When Sc₂ZnSiO₆ [P2₁/c, monoclinic] is calculated with PBEsol, the minimum first-shell distance around O is 1.770 Å and the longest O–neighbour distance in the first coordination sphere is 1.815 Å.
When ordered W₀.₅Mo₀.₅O₃ [P2₁/m, monoclinic] (at 4 GPa) is calculated with PBE (remark: doubtful), the minimum first-shell distance around O is 1.716 Å.
When the tin tungsten oxide SnWO₅ [Pmc2₁, orthorhombic] (under biaxial strain of +3% in the (100) plane, other dimensions fixed) is calculated with PBEsol (remark: doubtful), the minimum first-shell distance around O is 1.744 Å.
When the niobium tungsten oxide Nb₃WO₈ [C2/m, monoclinic] is calculated with r²SCAN, the minimum first-shell distance around O is 1.952 Å and the longest O–neighbour distance in the first coordination sphere is 2.096 Å.
When LiGeTaO5 [C2/c] is calculated with PBEsol, the minimum first-shell distance around O is 1.754 Å and the longest O–neighbour distance in the first coordination sphere is 1.978 Å.
We ran PBE on the indium gallium aluminum oxide In₂GaAlO₆ [Cm, monoclinic] and found that its minimum first-shell distance around O is 1.846 Å and its longest O–neighbour distance in the first coordination sphere is 2.213 Å.
When VP₂O₇ [P2₁/c, monoclinic] is calculated with PBEsol, the minimum first-shell distance around O is 1.511 Å and the longest O–neighbour distance in the first coordination sphere is 1.604 Å.
When WGePbO6 [P2] is calculated with PBEsol, the minimum first-shell distance around O is 1.693 Å and the longest O–neighbour distance in the first coordination sphere is 1.833 Å.
When the tantalum vanadium oxide TaVO₅ [P2/m, monoclinic] is calculated with PBEsol, the minimum first-shell distance around O is 1.660 Å and the longest O–neighbour distance in the first coordination sphere is 2.099 Å.
We ran PBE on the hafnium zirconium titanium oxide HfZrTi₂O₈ [Pm, monoclinic] and found that its minimum first-shell distance around O is 1.799 Å and its longest O–neighbour distance in the first coordination sphere is 2.189 Å.
We ran PBE on monoclinic Ag₂CO₃ and found that its minimum first-shell distance around O is 1.295 Å and its longest O–neighbour distance in the first coordination sphere is 1.313 Å.
We ran PBE on LaYTa2O8 [C2] and found that its minimum first-shell distance around O is 1.868 Å and its longest O–neighbour distance in the first coordination sphere is 1.954 Å.
We ran r²SCAN on the lanthanum lutetium yttrium oxide LaLuY₂O₆ [Pm, monoclinic] and found that its minimum first-shell distance around O is 2.172 Å and its longest O–neighbour distance in the first coordination sphere is 3.072 Å.
When ordered Ta₀.₂₅Nb₀.₇₅O₂ [C2/m, monoclinic] is calculated with PBE, the minimum first-shell distance around O is 2.017 Å and the longest O–neighbour distance in the first coordination sphere is 2.089 Å.
When the tantalum niobium oxide TaNbO₅ [P2₁/m, monoclinic] is calculated with PBE, the minimum first-shell distance around O is 1.880 Å and the longest O–neighbour distance in the first coordination sphere is 2.167 Å.
When the barium strontium zirconium oxide BaSrZr₂O₆ [Pmm2, orthorhombic] (-3% strain applied along the [001] axis) is calculated with PBEsol (remark: doubtful), the minimum first-shell distance around O is 2.024 Å and the longest O–neighbour distance in the first coordination sphere is 2.113 Å.
We ran r²SCAN on thortveitite-type Cd₂V₂O₇ and found that its minimum first-shell distance around O is 1.702 Å and its longest O–neighbour distance in the first coordination sphere is 1.762 Å.
When the magnesium cadmium zinc oxide MgCd₂Zn₃O₆ [P3m1, trigonal] is calculated with LDA (remark: doubtful), the minimum first-shell distance around O is 1.908 Å.
When VO2(B) [C2/m] is calculated with PBE, the minimum first-shell distance around O is 1.693 Å and the longest O–neighbour distance in the first coordination sphere is 2.107 Å.
When thortveitite-type Y₂Si₂O₇ is calculated with PBEsol, the minimum first-shell distance around O is 1.633 Å and the longest O–neighbour distance in the first coordination sphere is 1.642 Å.
When the sodium vanadium oxide NaVO₂ [C2/m, monoclinic] is calculated with PBEsol, the minimum first-shell distance around O is 2.009 Å and the longest O–neighbour distance in the first coordination sphere is 2.050 Å.
When ordered Sn₀.₂₅Ge₀.₇₅O₂ [C2/m, monoclinic] is calculated with PBE, the minimum first-shell distance around O is 1.896 Å and the longest O–neighbour distance in the first coordination sphere is 2.080 Å.
When the barium lanthanum tantalum oxide Ba₂LaTaO₆ [C2/m, monoclinic] is calculated with PBEsol, the minimum first-shell distance around O is 2.004 Å and the longest O–neighbour distance in the first coordination sphere is 2.005 Å.
We ran PBE on Ca2WMoO8 [C2] and found that its minimum first-shell distance around O is 1.761 Å and its longest O–neighbour distance in the first coordination sphere is 1.933 Å.
When GaAlO3 [Cm] is calculated with PBE, the minimum first-shell distance around O is 1.791 Å and the longest O–neighbour distance in the first coordination sphere is 2.112 Å.
When Mg2ZnO3 [C2/m] is calculated with PBE, the minimum first-shell distance around O is 2.112 Å and the longest O–neighbour distance in the first coordination sphere is 2.170 Å.
When SiO₂ [Cc, monoclinic] is calculated with PBEsol, the minimum first-shell distance around O is 1.612 Å and the longest O–neighbour distance in the first coordination sphere is 1.621 Å.
When Sr2MgB2O6 [C2/m] is calculated with PBE, the minimum first-shell distance around O is 1.382 Å and the longest O–neighbour distance in the first coordination sphere is 1.398 Å.
When ordered W₀.₇₅Mo₀.₂₅O₃ [Cm, monoclinic] is calculated with r²SCAN, the minimum first-shell distance around O is 1.727 Å and the longest O–neighbour distance in the first coordination sphere is 2.004 Å.
We ran PBE+D3(BJ) on boehmite (HAlO₂) [Cmc2₁, orthorhombic] ((010) in-plane biaxial strain of +1.6%) (remark: doubtful) and found that its minimum first-shell distance around O is 1.013 Å.
We ran PBEsol on ordered Ta₁.₅Nb₀.₅O₅ [Pm, monoclinic] and found that its minimum first-shell distance around O is 1.867 Å and its longest O–neighbour distance in the first coordination sphere is 2.203 Å.
When NaLiTi2O4 [C2/m] is calculated with PBEsol, the minimum first-shell distance around O is 2.030 Å and the longest O–neighbour distance in the first coordination sphere is 2.260 Å.